First-principles data

1. NbAl3 (I4/mmm, #139), Pd_Al, most stable of the symmetry-inequivalent sites: RPBE on r2SCAN geometries (remark: not checked against measurements) defect formation energy of dissolved Pd, chemical potentials fixed by bulk Pd and bulk Al -0.24 eV
2. amorphous mixed oxide of indium, gallium and zinc in the atomic proportions 3:2:1, Ga atom (bonded to 4 O at 1.82 to 1.85 Å), no defects, quench #6: r2SCAN with semicore states (remark: such values missed their lab check; a learned potential made the glass) C_Q(⁷¹Ga) 17.3 MHz
3. In-Ga-O in the amorphous phase (In:Ga at. ratio 1:2), Ga atom (bonded to 4 O at 1.87 to 1.92 Å), no defects, quench #3: LAK on r2SCAN geometries (remark: such values missed their lab check; a learned potential made the glass) C_Q(⁷¹Ga) -12.9 MHz
4. amorphous mixed oxide of indium, gallium and zinc in the atomic proportions 1:2:1, H atom (of a hydroxyl; nearest O at 0.972 and 2.10 Å; its O has Ga at 1.96 Å (which has 5 O), Ga at 2.22 Å (5 O), In at 2.29 Å (4 O)) at interstitial H (charge -1; as a hydroxyl; nearest metals Ga at 2.5 Å, Ga at 2.5 Å, Ga at 2.8 Å, In at 2.8 Å and In at 3.0 Å): HSE06 on r2SCAN geometries (remark: such values missed their lab check, which had only other elements; a learned potential made the glass; it may ionize in a larger cell; metals trap two of the electrons, and in HSE06 such forms are almost never as stable as charge +1; includes a lasting rearrangement of the glass) C_Q(²H) 0.278 MHz, quadrupolar asymmetry parameter ηQ 0.00
5. bare CoO(100), reaction Co* + 2 H(Me2amd)(g) → Co vacancy holding 2 H + Co(Me2amd)2(g) (Me2amd = N,N'-dimethylacetamidinate) at a top Co atom (originally bonded to 5 O), 1.42 nm² cell: rev-vdW-DF2//r2SCAN+rVV10 (remark: r2SCAN+rVV10 missed its lab check on which materials etch; a structure isn't fully relaxed; another spin state is close in energy; its electronic state is in doubt) overall reaction energy, normalised to the number of atoms removed -0.47 eV
6. the reaction Rh(cyclo[C(CHCH3)CHCHCHCH])* → Rh* + cyclo[C(CHCH3)CHCHCHCH]* on Rh(100): harmonic transition-state theory on RPBE//rev-vdW-DF2 (remark: an adsorbate's ring lies on the surface, and has nearly left its metal; DFT didn't follow the whole path) log10 of the forward rate coefficient in s⁻¹ at 200 °C 5.2, log10 of the forward rate coefficient in s⁻¹ at 300 °C 6.5, log10 of the forward rate coefficient in s⁻¹ at 400 °C 7.4
7. p(2×1)-O/Mo(110) (0.5 ML, threefold hollow), C atom (in C13H17HfO; bonded to 3 H and C; 3.0 Å above the adsorbate-free surface's top heavy atom) of reacted Hf(MeCp)2Me(OMe) (split into C13H17HfO (on Mo and O) and CH3 (on Mo)), at a coverage of 0.55/nm²: PBEsol ΔSCF on r2SCAN+rVV10 geometries (remark: its lab check passed, but had no case like this; other products may be lower) C 1s core-level binding energy relative to EF (calibrated against one experimental peak) 285.04 eV
8. TaN (P-6m2), dissolved Fe, rich limits set by the pure elements or spontaneous vacancies, ignoring other compounds: optB86b-vdW on r2SCAN geometries (remark: not checked against measurements; this route is in doubt) equilibrium Ea for interstitial diffusion from the ground-state site, Ta-rich 7.89 eV, equilibrium Ea for interstitial diffusion from the ground-state site, N-rich 10.56 eV
9. O vacancy in amorphous In–Sc–O with a cation ratio In:Sc of 5:1, Fermi level at the conduction band edge, relative to ½O2: HISS (remark: a learned potential made the glass; not checked against measurements; at some sites another trap is over 1 eV lower) σ of the defect formation energy E^f over all sampled sites for q = 0 0.68 eV
10. clean TiN(100) slab, surface Ti atom (bonded to 5 N, and to Cl of the adsorbate; 0.1 Å above the adsorbate-free surface's top heavy atom) beside the adsorbed product of the step TiCl4 → TiCl3* + Cl*, at a coverage of 0.86/nm²: r2SCAN ΔSCF on r2SCAN+rVV10 geometries (remark: its lab check passed, but had no case like this; not fully relaxed in its magnetic state; its calibration, in a metal, may not carry over; the product may have lower forms) Ti 2p3/2 core-level binding energy relative to EF (calibrated against one experimental peak) 455.32 eV
11. clean GaAs(110) slab, C atom (bonded to O and Co; one of 2 alike) of intact adsorbed CoCp(CO)2, at a coverage of 0.74/nm²: r2SCAN ΔSCF on r2SCAN+rVV10 geometries (remark: not checked against measurements; less sure, as electrons probably drifted into a level that the hole pulls down) core-level C 1s binding-energy shift (relative to C bonded to O and Co in gaseous CoCp(CO)2) -0.36 eV, final-state (screening) part of the C 1s shift (relative to C bonded to O and Co in gaseous CoCp(CO)2) -1.78 eV
12. gaseous GaBr3(NHMe2), name: tribromo(dimethylamine)gallium: binary-encounter-Bethe (BEB) theory on G0W0 levels//ωB97X-D3(BJ) (remark: this method missed its lab check) maximum of the total ionization cross section σ_ion(E) for electron collisions 23.9 Å²
13. diffusion of the pair of substitutional Mn and a vacancy on Ti sites in bulk C54 TiSi2: DFT-r2SCAN (remark: not checked against measurements) E_mig 4.03 eV
14. amorphous InGaZnO4 (cooled at 3 K/ps), O atom (bonded to 2 Ga and 1 Zn; 2.89 Å from the defect) at an O vacancy (charge +2; the missing O was bonded to 1 In and 1 Ga; nearest metals In at 2.3 Å, Zn at 2.9 Å, Ga at 3.1 Å, In at 3.2 Å and In at 3.3 Å): LAK on r2SCAN geometries (remark: such values missed their lab check; a learned potential made the glass; includes a lasting rearrangement of the glass) NQCC C_Q for ¹⁷O 4.92 MHz
15. the second transition state in the aqueous cleavage of the Si-H bond of Si(OH)-H on an edge of a ten-atom cage cut from silicon and capped with H, as on a (100) face (a cluster model of silicon) by NH2O⁻, 3 further explicit waters, etchant at 1 mol/L, associative path; at this point: Si-H breaks and 2 H transfers: ωB97M-V/SMD//B3LYP-D4 WBI of the Si–H bond to the leaving group 0.21, charge of the central Si in Knizia's intrinsic atomic orbital scheme 1.03 e, IAO atomic charge on the departing H atom -0.32 e
16. Ga2O3 in the amorphous state, O atom (bonded to 3 Ga; 2.67 Å from the defect) (the higher in coupling of 2 such) at an O vacancy holding two H (charge 0; as two H on metals; the missing O was bonded to 3 Ga; nearest metals Ga at 1.8 Å, Ga at 1.9 Å, Ga at 2.0 Å, Ga at 2.8 Å and Ga at 3.2 Å): LAK on r2SCAN geometries (remark: such values missed their lab check; a learned potential made the glass) NQCC C_Q for ¹⁷O 6.92 MHz
17. GaN (P63mc, #186), struck N lattice atom, WZ, PKA coordinated by 4 Ga, 192 atoms, 0 K, recoil ≈3° off a bond axis and toward that neighbor, 3° to a PKA→bonded neighbor vector, 71° to c, impact parameter b = 0.1 Å for Ga 1.9 Å downrange: r2SCAN molecular dynamics (remark: not checked against measurements) TDE for any surviving defect 28.4 eV, displacement threshold energy Ed for creating a Frenkel pair of any atom 28.4 eV
18. zinc-blende CdS (F-43m, #216), Li_i: DFT-HSE06 (remark: a lower state may be missing; this method missed its lab check) highest stable charge state 1 e, lowest charge state that is stable 0.00 e
19. amorphous mixed oxide of indium, gallium and zinc in the atomic proportions 1:4:1, O atom (bonded to 1 In and 2 Ga; 3.42 Å from the defect) at interstitial H (charge -1; as H on metal; nearest metals Ga at 1.7 Å, Zn at 1.9 Å, Zn at 2.6 Å, Ga at 3.1 Å and Ga at 3.3 Å): LAK on r2SCAN geometries (remark: such values missed their lab check; a learned potential made the glass; usually not the lowest form at this charge) NQCC C_Q for ¹⁷O 5.02 MHz
20. cubic SrTiO3 (Pm-3m, #221), Rh_Ti: DFT-HSE06 zero-phonon line for electron capture in charge state 0 2.14 eV, lattice relaxation energy for electron capture by the 0 charge state 0.85 eV, average phonon energy ⟨ħω⟩ for electron trapping at a defect of charge 0 88 meV, lower bound to the Huang-Rhys S factor for electron capture at a centre in charge state 0 9.8, classical activation energy for non-radiative electron capture by a centre of charge 0 0.48 eV, PL band maximum ħω_max for radiative capture of a CBM electron in charge state 0 1.29 eV
21. a-Si3N4 surface at coverages of 4.3 nm⁻² for NH2 and 4.3 nm⁻² for NH, etch step (*N)3SiF + HCl(g) → (*N)2SiClF + *NH (HCl breaking the Si-N back bond), Si site with initial bond lengths Si-F 1.61 Å and Si-N 1.74, 1.74, 1.75 Å, breaking the 1.74 Å bond, 1.16 nm² cell: rev-vdW-DF2//r2SCAN+rVV10 (remark: not checked against measurements; a proton is already shared or passed in the adsorbed state; one patch of a glass that a learned potential made; one site of one small amorphous model; the surface is metastable, as it has a lower form) energy change on adsorption of the intact reactant (negative if bound) -1.01 eV
22. Si on C's site near the interface of nitrided SiO2 on the polar faces of 4H-SiC, 0.4 Å into the 4H-SiC from interface 2, the C face, (000-1), of 4H-SiC against nitrided SiO2, at a site bonded to 1 O + 3 Si, Fermi level at the VBM of 4H-SiC, against Si and graphite: DFT-HSE06 (remark: one site in one model; a charge may be bound only by the small cell; not checked against measurements) formation energy (q = -1) 3.83 eV, formation energy (q = -2) 7.81 eV
23. amorphous In-Zn oxide (In:Zn = 1:2), O atom (neighbours Zn at 1.99 Å (which has 4 O), In at 2.14 Å (6 O), In at 2.17 Å (6 O), In at 2.17 Å (5 O)), defect-free, quenched sample 1, 1 eV broadening, energy scale calibrated to ZnO's measured peak: r2SCAN with a full core hole (remark: not checked against measurements; a learned potential made the glass) absolute height of the 1st of 2 peaks in the oxygen K-edge absorption spectrum 1.02 Mb, O K-edge XAS intensity at the top of peak 2 of 2 (as a cross section) 0.70 Mb
24. isolated Ru_ad on Ni(111) (biaxial tension, ε = 1.5%): RPBE nearest Ni neighbor distance in the transition-state geometry of the most favorable hop 2.30 Å, Δz from the clean surface's topmost atom, at the saddle point of the hop with the lowest activation energy 1.77 Å, net Bader charge at the saddle point of the lowest-energy hopping path 0.03 e, absolute Hirshfeld spin moment of the adatom at the saddle point of the easiest hop 2.40 μB